Q: What does DFT-r2SCAN give for Sc2V2O7 [#12] (↑↓↑↓ spin stacking of (110) planes)?
A: The calculated smallest direct gap is 0.441 eV.

Q: What does MACE-MPA-0 (machine-learned potential) give for Ag2Te3 [#43]?
A: The volume is 32.0 Å³/atom.